Compound & Case & Method & Remark & Minimum Cl(molecule)–C(inhibitor) distance [Å] & Precursor Mo height above the top non-hydrogen atom of the undisturbed layer [Å] & Total Bader charge of the adsorbed molecule [e] \\
\hline
amorphous SiO2 with 4.1 OH per 100 Å² of surface & MoCl5 adsorbed on a full inhibitor layer of CF3COOH (bound by CF3COOH + OH* → C2O2F3* + H2O; 3.4 per nm²), less one molecule per cell,, surface cell area 1.45 nm² & r2SCAN+rVV10 & one patch of a glass that a learned potential made; the slab has a lower form & 3.22 & -1.2 & 0.03 \\